Computed values

At the r²SCAN+D4 level, 1T-silicon ditelluride shows a theoretical density of 5.58 g/cm³, an energy relative to the most stable decomposition products of 131 meV per atom and a N(E_F) of 0.49 per eV per atom. Experimentally, SiTe2 (phase not stated) has a density of 4.39 g/cm³. At the r²SCAN level, LaAgCdAs2 (P3m1) shows a theoretical density of 6.95 g/cm³, an energy relative to the most stable decomposition products of -16 meV per atom and an E_coh of 3.56 eV atom⁻¹. According to r²SCAN, IK₃N₂O₄ (Cm) has a theoretical density of 2.38 g/cm³, an energy relative to the most stable decomposition products of 19 meV per atom and an E_coh of 3.58 eV atom⁻¹. At the r²SCAN+rVV10 level, B₆LiMg₄Sn₂ (P3̄m1) shows a theoretical density of 3.99 g/cm³, an E_coh of 4.30 eV atom⁻¹ and a N(E_F) of 0.257 per eV per atom. At the GGA-PBEsol level, Ga₈K₃Mg (I4̄m2) shows a theoretical density of 3.88 g/cm³ and a N(E_F) of 0.33 per eV per atom. At the r²SCAN+rVV10 level, Br₄CaMg (R3̄m) shows a theoretical density of 3.64 g/cm³, an energy relative to the most stable decomposition products of 26 meV per atom and an E_coh of 3.64 eV atom⁻¹. At the r²SCAN level, BO₄Pa (I4₁/amd) shows a theoretical density of 7.73 g/cm³ and an E_coh of 7.24 eV atom⁻¹. At the r²SCAN+rVV10 level, Cl₄Cu₂Zn (I4̄2m) shows a theoretical density of 3.80 g/cm³, an energy relative to the most stable decomposition products of 29 meV per atom and an E_coh of 3.11 eV atom⁻¹.